With PET-OMat-S (machine-learned potential), we obtain for a neutral missing Mo atom (V_{Mo}) (next to 12 Fe, 1 Mo and 3 Ru) in Mo3RuFe8 [P3m1] (relative to the pure elements, supercell of 36 atoms) a defect formation energy of 3.42 eV.

With LDA, we obtain for a neutral As-on-Sb antisite (As_{Sb}) (site 1 of 2) in ordered InAs0.25Sb0.75 [I-42m] (relative to the pure elements, supercell of 32 atoms) (remark: doubtful: it includes the strain energy of another functional's geometry) a defect formation energy of 0.09 eV.

With HSE06+D3(BJ), we obtain for a neutral Ti-on-Sn antisite (Ti_{Sn}) (site 2 of 3) in TiSn3S2Se6 [P3m1] (relative to the pure elements, supercell of 36 atoms) (remark: doubtful: it includes the strain energy of another functional's geometry) a defect formation energy of -1.79 eV.

With optB88-vdW, we obtain for a neutral Mg vacancy in MgMn2Cl6 [C2/m] (36-atom cell, from the pure elements) (remark: not the ground state; doubtful: it includes the strain energy of another functional's geometry) a defect formation energy of 5.19 eV.

Calculations on a neutral missing Ge atom (V_{Ge}) (site 2 of 9) in Ge9Si2C [P3m1] (relative to the pure elements, supercell of 48 atoms) with BEEF-vdW (remark: doubtful: it includes the strain energy of another functional's geometry) yield a defect formation energy of 2.33 eV.

With HSE, we obtain for a neutral missing Se atom (V_{Se}) (site 2 of 2) in Ge7S2Se2Te3 [Cm] (relative to the pure elements, supercell of 56 atoms) (remark: doubtful: it includes the strain energy of another functional's geometry) a defect formation energy of 2.73 eV.

With HSE, we obtain for a neutral Hf-on-Ti antisite in HfTi2MoN4 [P-3m1] (32-atom cell, from the pure elements) (remark: doubtful: it includes the strain energy of another functional's geometry) a defect formation energy of 0.42 eV.

Calculations on a neutral missing Nb atom (Va_{Nb}) in VNbO4 [P-6m2] (relative to the pure elements, supercell of 24 atoms) with LDA (remark: doubtful: it includes the strain energy of another functional's geometry) yield a defect formation energy of 6.79 eV.

With r²SCAN, we obtain for a neutral H interstitial in Cu6InO8Cl [Fm-3m] (32-atom cell, from the pure elements) a defect formation energy of -0.22 eV.

With GGA-PBEsol, we obtain for a neutral missing vanadium atom (Va_{V}) in Zr2Ti2VC5 [R-3m] (relative to the pure elements, supercell of 40 atoms) a defect formation energy of 7.04 eV.

With HSE, we obtain for a neutral missing Sb atom (V_{Sb}) (site 1 of 3) in Ca2MgPd3Sb4 [P-4m2] (relative to the pure elements, supercell of 30 atoms) (remark: doubtful: it includes the strain energy of another functional's geometry) a defect formation energy of 0.85 eV.

Calculations on a neutral missing Ge atom (V_{Ge}) (site 4 of 4) in Ge2Si [C2] (24-atom supercell, Si-rich conditions) with WC (remark: doubtful: it includes the strain energy of another functional's geometry) yield a defect formation energy of 2.62 eV.

With r2SCAN+SOC, we obtain for a neutral missing Ta atom (V_{Ta}) (next to 5 As, 3 P and 3 Ta) in Ta3MoAs4P4 [Cm] (relative to the pure elements, supercell of 36 atoms) (remark: doubtful: it includes the strain energy of another functional's geometry) a defect formation energy of 4.73 eV.

With r²SCAN, we obtain for a neutral S-on-Se antisite (S_{Se}) (site 2 of 2) in Pb5S2Se2Te [Cm] (relative to the pure elements, supercell of 30 atoms) a defect formation energy of 0.04 eV.

With GGA-PBEsol, we obtain for a neutral missing Se atom (V_{Se}) in CuIn2S2Se2 [C2] (relative to the pure elements, supercell of 35 atoms) a defect formation energy of 0.93 eV.

With HSE, we obtain for a neutral S vacancy (site 5 of 8) in MgCd4Zn3S8 [Cm] (32-atom cell, from the pure elements) a defect formation energy of 3.44 eV.